{"compound": "tetragonal MnFe3Pd", "space_group": "I4mm", "method": "r2SCAN", "ΔH_f [eV per atom]": -0.08}
{"compound": "monoclinic Sr2Ca4SeTe5", "space_group": "C2/m", "system": "+2% uniaxial strain along [010]", "method": "LDA", "remark": "doubtful", "electron effective mass [m0]": 0.34}